{"formula": "trigonal LN", "case": "under +6.75% shear between [1-100] and [0001]", "xc": "GGA-PBE", "⟨d_NN⟩ [Å]": 1.903, "shortest O–neighbor distance in the first coordination shell [Å]": 1.847, "distance from O to its farthest first-shell neighbor [Å]": 2.298}
{"formula": "ordered Hf0.25Zr0.75O2", "sg": "Pm", "case": "ε_biax = +2.4% in the (001) plane, all other strains zero", "xc": "LDA", "computed minimum direct energy gap [eV]": 4.302}